At the HISS level, an O vacancy near the interface of amorphous Al₂O₃ on bixbyite In₂O₃(001) (mixed Al/In coordination (3 Al, 1 In), 1.1 Å inside a-Al₂O₃ from interface 2) (remark: one site in one model; shallow levels aren't counted; a nearby site is lower; a lower state of another sort isn't counted; a lower structure may be missing) shows a stable charge state across the band gap of bixbyite In₂O₃ of 2 e.